compound	case	functional	remark	result
reaction Ru(C₂H₅)Cl₃* + H* → RuCl₃* + C₂H₆* on the Ru(0001) surface	-	harmonic transition-state theory on optB88-vdW//rev-vdW-DF2	the same calculation in rev-vdW-DF2 missed its lab check on barriers; only an estimate, as no saddle converged; further bonds break past the saddle	common logarithm of the rate constant of the forward reaction in s⁻¹ per site, at 200 °C and unit coverages 4.9; common logarithm of the rate constant of the forward reaction in s⁻¹ per site, at 300 °C and unit coverages 6.6; common logarithm of the rate constant of the forward reaction in s⁻¹ per site, at 400 °C and unit coverages 7.7; log10 of the reverse rate constant in s⁻¹ at 300 °C, per site at unit coverages 8.3
reaction MoO2(acac)2* → MoO2(acac)* + acac* on Mo(110) precovered with 9.1 H per nm²	1.75 nm² cell, acac: acetylacetonate	harmonic transition-state theory on RPBE//rev-vdW-DF2	the barrier may be too high, as the path starts above the reactants' lowest state; the path may rise further; only an estimate, as no saddle converged; may be too fast, as any rise to the separated fragments isn't counted	log10(k_f/s⁻¹) at 200 °C -2.3; log10(k_f/s⁻¹) at 300 °C 0.4; log10(k_f/s⁻¹) at 400 °C 2.3; log10 of the reactive sticking coefficient at 300 °C, neglecting site blocking by the layer -2.1